| Formula | Symmetry | Functional | Result |
|---|---|---|---|
| RbTlAgCl6 | #5 | r²SCAN+rVV10 | field gradient Vzz (Rb) -1.86 ×10²¹ V/m²; field gradient's asymmetry (Rb) 0.29; quadrupole coupling size (Rb) 6.00 MHz; highest NQR line (Rb) 3.04 MHz; field gradient Vzz (Tl) -13.1 ×10²¹ V/m²; field gradient's asymmetry (Tl) 0.93 |
| Ti5P3 | #193 | DFT (r2SCAN) | field gradient Vzz (P) 2.86 ×10²¹ V/m²; field gradient's asymmetry (P) 0.56 |
| LaMnGeO5 | #2 | r²SCAN+U | field gradient Vzz (La) 14.7 ×10²¹ V/m²; field gradient's asymmetry (La) 0.69; quadrupole coupling size (La) 73.0 MHz; highest NQR line (La) 14.8 MHz; field gradient Vzz (Ge) 3.97 ×10²¹ V/m²; field gradient's asymmetry (Ge) 0.92 |
| Na3BiSiO4(CO3) | P21/m | DFT (r2SCAN) | field gradient Vzz (Bi) 11.9 ×10²¹ V/m²; field gradient's asymmetry (Bi) 0.56; quadrupole coupling size (Bi) 122 MHz; highest NQR line (Bi) 19.8 MHz; field gradient Vzz (Si) 1.23 ×10²¹ V/m²; field gradient's asymmetry (Si) 0.13 |